We ran PBEsol on InGaBP3 (space group P3m1, No. 156) (remark: doubtful: the gap is so narrow that the bands may be inverted) and found that its m_e* is 0.14 m0.

When ZnAl2O4 spinel (space group Fd-3m) (-0.5% biaxial strain in the (001) plane) is calculated with r²SCAN, the orientation-averaged phonon thermal conductivity at room temperature is 30.76 W m⁻¹ K⁻¹, the κ_L perpendicular to c at room temperature is 30.59 W m⁻¹ K⁻¹, the phonon thermal conductivity along the c-axis at room temperature is 31.11 W m⁻¹ K⁻¹ and the lattice thermal conductivity (κ_xx + κ_yy + κ_zz)/3 at room temperature with one isotope per element is 31.68 W m⁻¹ K⁻¹. As measured, unstrained ZnAl2O4 (Fd-3m) has a thermal conductivity of 27.3 W/(m K) (ceramic, 97.0% dense, xenon flash).

When NbMo3 (space group Immm, No. 71) is calculated with HSE06, the transverse acoustic velocity v_T in polycrystalline form is 3.399 km s⁻¹ and the Debye temperature from elastic wave velocities is 449.7 K.

We ran PBEsol on Sr2NiCuAs2 (space group P-6m2, No. 187) (lattice fixed to that of Sr2NiCuP2) (remark: doubtful: two programs disagree under PBEsol) and found that its Drude plasma energy ħω_p along the c axis is 0.355 eV and its c-axis resistivity scaling figure of merit (ρ_0λ) is 495.2 10⁻¹⁶ Ω m².

We ran PET-OMat-S (machine-learned potential) on Zr3Cu3SiGe2 (space group P-62m, No. 189) and found that its elastic stiffness coefficient c44 is 101.9 GPa, its Poisson's ratio (Hill) is 0.301, its polycrystalline P-wave velocity is 5.319 km s⁻¹, its transverse acoustic velocity v_T in polycrystalline form is 2.838 km s⁻¹ and its Debye temperature from elastic wave velocities is 373.0 K.

When HfIr2Pt (space group Cmmm, No. 65) is calculated with HSE06, the calculated band gap is 0.00 eV.

When In2Al2AsSb3 (space group P-4m2, No. 115) is calculated with PBEsol, the transverse acoustic velocity v_T in polycrystalline form is 2.288 km s⁻¹ and the Debye temperature from elastic wave velocities is 243.8 K.

We ran PBEsol on KAgPo (space group P4/nmm, No. 129) and found that its calculated band gap is 0.00 eV.